Calculated properties

With r2SCAN, we obtain for a (11-20)-oriented Al2 C2 Ti3 W1 surface in No. 156 (7.5 Å thin film) a surface energy per unit area of 2.7 J m-2.
Calculations on a (001)-oriented Rh1 Si1 Ta1 surface in No. 62 (10.9 Å thin film) with LDA (remark: doubtful: it includes the strain energy of another functional's geometry) yield a surface energy per unit area of 3.2 J m-2.
With HSE06, we obtain for a (101)-oriented Bi2 Ca1 F8 surface in No. 139 (10.0 Å thin film) a surface energy per unit area of 0.2 J m-2.
Calculations on a (10-10)-oriented Ag5 Cu4 surface in No. 157 (4.1 Å thin film) with PET-MAD-S 1.6 (machine-learned potential) yield a surface energy per unit area of 1.3 J m-2.